Computed values

Within DFT (r2SCAN), LuHf3Rh2 (Fmm2) is found to have a density of 12.61 g/cm³, an energy above competing phases of 76 meV/atom, a cohesive energy of 6.30 eV/atom and a states at Fermi level of 1.08 per eV per atom. Within DFT (r2SCAN), MgMn2Ni4Sn (P4/mmm) is found to have a density of 7.63 g/cm³, an energy above competing phases of 62 meV/atom, a cohesive energy of 3.97 eV/atom and a states at Fermi level of 0.59 per eV per atom. Within DFT (r2SCAN), Ta4Fe3 (P6/mmm) is found to have a density of 14.12 g/cm³, a cohesive energy of 6.61 eV/atom and a states at Fermi level of 0.726 per eV per atom. Within DFT-PBE, Ta4Ni3P (I4/mcm) is found to have a density of 13.27 g/cm³, an energy above competing phases of 217 meV/atom, a cohesive energy of 6.56 eV/atom and a states at Fermi level of 0.76 per eV per atom.